Computed values

Within TPSS, BeAlCo2 (Fm-3m, cubic) (remark: doubtful) is found to have an electronic density of states near the Fermi level (within about 0.4 eV) of 0.498 states/eV per atom.

The As(Se) defect (next to 1 Nb and 2 W) in NbWSe4 (Pmma, orthorhombic) (substitution level 1/16) was studied in GFN1-xTB (tight binding), where its electronic density of states near the Fermi level (within about 0.4 eV) equals 0.735 states/eV per atom.

The Nb(Ta) defect in bcc tantalum (substitution level 1/32) was studied in PBE, where its electronic density of states near the Fermi level (within about 0.4 eV) equals 1.319 states/eV per atom.

Within PBEsol, the neutral Vac(Ti) defect in ZrTiSi4 (Amm2, orthorhombic) (periodic cell with 30 atoms) is found to have an electronic density of states near the Fermi level (within about 0.4 eV) of 0.255 states/eV per atom.